Calculations on an O atom (in CH3AlClO3; bonded to 2 O) of the adsorbed product of the step O-AlMeCl* + O3 → O-AlCl(CH2-OOOH)* (earlier: AlMe2Cl monomer binds at O-H and loses Me as CH4) on hydroxylated α-Al2O3(0001), with 15.3 bridging OH per nm² (coverage 0.73 per nm²) with r2SCAN+rVV10 (remark: the product may have lower forms) yield a shortest O-O bond distance of 1.42 Å, a longest O-O bond distance of 1.44 Å and a height above the topmost non-hydrogen atom of the adsorbate-free surface of 3.4 Å.